Q: What does r2SCAN+rVV10 with HSE06 band edges give for cubic KCl(100) on a tetragonal SnO₂(100) substrate, fit 2?
A: The VBO (KCl relative to SnO₂) is 0.887 eV and the CBO (KCl relative to SnO₂) is 4.63 eV.

Task: estimate the r2SCAN+rVV10 with HSE06 band edges result for monoclinic InTaO₄(010) on a rhombohedral NiTiO₃(101̄1) substrate.
Answer: VBO (InTaO₄ relative to NiTiO₃) -0.670 eV and CBO (InTaO₄ relative to NiTiO₃) 0.523 eV

Q: What does r2SCAN+rVV10 with HSE06 band edges give for P-43m Cu3TaSe4(110) on P63/mmc WSe2(0001)?
A: The VBO (Cu₃TaSe₄ relative to WSe₂) is 0.357 eV and the CBO (Cu₃TaSe₄ relative to WSe₂) is 1.34 eV.

Task: estimate the r2SCAN+rVV10 with HSE06 band edges result for tetragonal Cu₂ZnSiTe₄(001) on an orthorhombic Sb₂Se₃(100) substrate.
Answer: VBO (Cu₂ZnSiTe₄ relative to Sb₂Se₃) 1.11 eV and CBO (Cu₂ZnSiTe₄ relative to Sb₂Se₃) 0.645 eV

Q: What does r2SCAN+rVV10 with HSE06 band edges give for orthorhombic KAs(010) on a hexagonal ZnO(0001)A substrate?
A: The VBO (KAs relative to ZnO) is 1.99 eV and the CBO (KAs relative to ZnO) is 0.814 eV.

Task: estimate the r2SCAN+rVV10 with HSE06 band edges result for rhombohedral KTbS₂(101̄4) on a rhombohedral BaGeF₆(011̄2) substrate, fit 2 (remark: 4f levels left out).
Answer: VBO (KTbS₂ relative to BaGeF₆) 5.05 eV and CBO (KTbS₂ relative to BaGeF₆) -0.368 eV

Q: What does r2SCAN+rVV10 with HSE06 band edges give for monoclinic TiS₃(001) on a cubic GaAs(110) substrate?
A: The VBO (TiS₃ relative to GaAs) is -0.664 eV and the CBO (TiS₃ relative to GaAs) is -0.884 eV.

Q: What does r2SCAN+rVV10 with HSE06 band edges give for cation-ordered rock-salt Li₃NbO₄(110) on an orthorhombic BaZnF₄(010) substrate?
A: The VBO (Li₃NbO₄ relative to BaZnF₄) is 2.31 eV and the CBO (Li₃NbO₄ relative to BaZnF₄) is 0.628 eV.

Task: estimate the r2SCAN+rVV10 with HSE06 band edges result for F-43m CdS(110) on F-43m TiNiSn(110).
Answer: VBO (CdS relative to TiNiSn) -1.51 eV and CBO (CdS relative to TiNiSn) 0.00337 eV

Q: What does r2SCAN+rVV10 with HSE06 band edges give for orthorhombic TlI(001) on a monoclinic Ag₂SiS₃(001) substrate?
A: The VBO (TlI relative to Ag₂SiS₃) is 0.0688 eV and the CBO (TlI relative to Ag₂SiS₃) is -0.189 eV.

Task: estimate the r2SCAN+rVV10 with HSE06 band edges result for Amm2 BaTiO3(100) on Fm-3m PbS(100).
Answer: VBO (BaTiO₃ relative to PbS) -2.47 eV and CBO (BaTiO₃ relative to PbS) 0.607 eV

Q: What does r2SCAN+rVV10 with HSE06 band edges give for Cmce Ba5Sb4(100) on Pm-3m BaSnO3(100)?
A: The VBO (Ba₅Sb₄ relative to BaSnO₃) is 3.15 eV and the CBO (Ba₅Sb₄ relative to BaSnO₃) is 1.28 eV.